First-principles data

- Bi2Ca2OSr2 [I4/mmm, #139], temp. 300 K: r2SCAN+rVV10 median heat-carrier speed in the most thermally conductive direction 1.9 km s⁻¹, median relaxation time of heat-carrying phonons along the highest-κ direction 12 ps
- GeAs2O7 [P-1], at 300 K: DFT (r2SCAN) median heat-carrier speed in the most thermally conductive direction 2.6 km s⁻¹, median relaxation time of heat-carrying phonons along the highest-κ direction 12 ps
- CaAs2O6 [P63/mcm], at 600 K: DFT (r2SCAN) median phonon group velocity (heat-carrying modes, minimum-κ direction) 2.6 km s⁻¹, median relaxation time τ of the heat carriers in the most thermally resistive direction 6.3 ps
- AgNiIrF6 [P-31c], at 300 K: r2SCAN+U median phonon group velocity (heat-carrying modes, minimum-κ direction) 1.1 km s⁻¹, median relaxation time τ of the heat carriers in the most thermally resistive direction 8.1 ps
- CrO4W [Cmmm, #65], temp. 300 K: r2SCAN+U median phonon group velocity (heat-carrying modes, minimum-κ direction) 2.6 km s⁻¹, median relaxation time τ of the heat carriers in the most thermally resistive direction 25 ps
- Na2HfCl6 (sodium hexachlorohafnate) [R-3, #148], temp. 300 K: r2SCAN+rVV10 median heat-carrier speed in the most thermally conductive direction 1.2 km s⁻¹, median relaxation time of heat-carrying phonons along the highest-κ direction 4.8 ps
- AgCoRhF6 [P312], at 300 K: r2SCAN+U median heat-carrier speed in the most thermally conductive direction 1.4 km s⁻¹, median relaxation time of heat-carrying phonons along the highest-κ direction 4.4 ps
- GeSeTe [P1, #1], temp. 600 K: r2SCAN+rVV10 median phonon group velocity (heat-carrying modes, minimum-κ direction) 0.98 km s⁻¹, median relaxation time τ of the heat carriers in the most thermally resistive direction 10 ps
- AuF2 (gold(II) fluoride) [Cmce, #64], temp. 300 K: r2SCAN+rVV10 median heat-carrier speed in the most thermally conductive direction 1.7 km s⁻¹, median relaxation time of heat-carrying phonons along the highest-κ direction 3.7 ps
- ErNaSe2 [R-3m, #166], temp. 600 K: DFT (r2SCAN) median phonon group velocity (heat-carrying modes, minimum-κ direction) 1.2 km s⁻¹, median relaxation time τ of the heat carriers in the most thermally resistive direction 5.2 ps
- V3S4 (trivanadium tetrasulfide) [P63/m, #176], temp. 300 K: DFT (r2SCAN) median phonon group velocity (heat-carrying modes, minimum-κ direction) 2.3 km s⁻¹, median relaxation time τ of the heat carriers in the most thermally resistive direction 15 ps
- YbOCl (ytterbium oxide chloride) [R-3m, #166], temp. 300 K: r2SCAN+rVV10 median phonon group velocity (heat-carrying modes, minimum-κ direction) 1.5 km s⁻¹, median relaxation time τ of the heat carriers in the most thermally resistive direction 140 ps
- As2Mo2O12Sr [P21/c, #14], temp. 300 K: DFT (r2SCAN) median phonon group velocity (heat-carrying modes, minimum-κ direction) 1.4 km s⁻¹, median relaxation time τ of the heat carriers in the most thermally resistive direction 4.2 ps
- HoIS [Pmmn, #59], temp. 300 K: r2SCAN+rVV10 median heat-carrier speed in the most thermally conductive direction 1.3 km s⁻¹, median relaxation time of heat-carrying phonons along the highest-κ direction 10 ps
- Cr11K3S18 [C2/m, #12], temp. 600 K: DFT (r2SCAN) median heat-carrier speed in the most thermally conductive direction 2.0 km s⁻¹, median relaxation time of heat-carrying phonons along the highest-κ direction 2.1 ps
- N7P3Sr3 [P2/c, #13], temp. 600 K: DFT (r2SCAN) median heat-carrier speed in the most thermally conductive direction 2.4 km s⁻¹, median relaxation time of heat-carrying phonons along the highest-κ direction 2.2 ps
- Mg2P2Se6 [C2/m, #12], temp. 600 K: r2SCAN+rVV10 median heat-carrier speed in the most thermally conductive direction 2.2 km s⁻¹, median relaxation time of heat-carrying phonons along the highest-κ direction 9.1 ps
- AgLa2S5Y [Cmc21, #36], temp. 300 K: DFT (r2SCAN) median phonon group velocity (heat-carrying modes, minimum-κ direction) 1.1 km s⁻¹, median relaxation time τ of the heat carriers in the most thermally resistive direction 2.1 ps
- MnHfSe4 [P2/m], at 300 K: r2SCAN+rVV10 median heat-carrier speed in the most thermally conductive direction 1.8 km s⁻¹, median relaxation time of heat-carrying phonons along the highest-κ direction 17 ps
- NiAl2Cl8 (nickel(II) tetrachloroaluminate) [C2/c, #15], temp. 300 K: r2SCAN+U+rVV10 median phonon group velocity (heat-carrying modes, minimum-κ direction) 1.1 km s⁻¹, median relaxation time τ of the heat carriers in the most thermally resistive direction 6.1 ps
- ClCsO3U [P21/m, #11], temp. 300 K: DFT (r2SCAN) median phonon group velocity (heat-carrying modes, minimum-κ direction) 0.99 km s⁻¹, median relaxation time τ of the heat carriers in the most thermally resistive direction 11 ps
- AsCa2PZn [Cmc21, #36], temp. 300 K: DFT (r2SCAN) median heat-carrier speed in the most thermally conductive direction 2.2 km s⁻¹, median relaxation time of heat-carrying phonons along the highest-κ direction 7.4 ps
- BaCo2O8P2 [R-3, #148], temp. 300 K: r2SCAN+U median heat-carrier speed in the most thermally conductive direction 2.3 km s⁻¹, median relaxation time of heat-carrying phonons along the highest-κ direction 5.4 ps
- Nb21S8 [I4/m], at 300 K: DFT (r2SCAN) median heat-carrier speed in the most thermally conductive direction 2.2 km s⁻¹, median relaxation time of heat-carrying phonons along the highest-κ direction 11 ps